Computed values

## dissociation of adsorbed N2O into adsorbed NO and N on Mo(110) with 1.7 preadsorbed ethylbenzene molecules per nm², 1.75 nm² cell, PhEt: ethylbenzene
RPBE//rev-vdW-DF2 results
remark: the search may have missed a lower arrangement of the layer; the clean surface's cell may differ in width; the clean surface's value is doubtful
ΔΔE_TS (covered − clean, each vs. gas phase): 0.06 eV

## surface reaction CH3CH(CH3)OH* → CH3CH(CH3)O* + H* over Ru(0001) at a Me-amd coverage of 3.1 per nm², 1.59 nm² cell, Me-amd: N,N'-dimethylacetamidinate
RPBE//rev-vdW-DF2 results
remark: it binds differently on the clean surface; the clean surface's cell may differ in width
ΔΔE_TS (covered − clean, each vs. gas phase): 1.51 eV